formula, space group, case, functional, result, experimental value
AlB3O6, P21/c, -, r2SCAN+rVV10, density 2.85 g/cm³; energy above competing phases 52 meV/atom; cohesive energy 6.69 eV/atom, -
CdSnF4, C2/c, -, PBEsol, bulk modulus 45 GPa, -
TiWMn2Fe2Si2, I-42d, "(101) surface, no spin", r2SCAN, surface energy 3.31 J/m2, -
Cs2SiAsP, C2/m, -, r2SCAN+rVV10, density 3.96 g/cm³; energy above competing phases -1 meV/atom; cohesive energy 3.23 eV/atom, -
GaBAs2, I-42d, -, r2SCAN, volume 17.7 Å³/atom, -
InAlS2, C2/c, -, r2SCAN+rVV10, energy of formation -0.93 eV/atom, -
δ-WC, -, (30-31) face, r2SCAN, surface energy 4.00 J/m2, WC (P-6m2): mean surface energy = 2.8 J/m²
Ti6WO15, P21/m, (001) surface, r2SCAN+rVV10, semilocal ionisation energy 9.09 eV; semilocal electron affinity 7.32 eV, -
LaPt3Al2, P6/mmm, -, r2SCAN, density 11.87 g/cm³; energy above competing phases 0 meV/atom; cohesive energy 5.88 eV/atom; states at Fermi level 0.31 per eV per atom, -
Zr3Os3SiP2, P-62m, -, PBEsol, net moment 0.00 μB/atom, -
Na2HgGeO4, Pmn21, -, HSE06, computed band gap 2.84 eV, -
AgZn2InS4, I-42m, -, r2SCAN, bulk modulus 69 GPa, -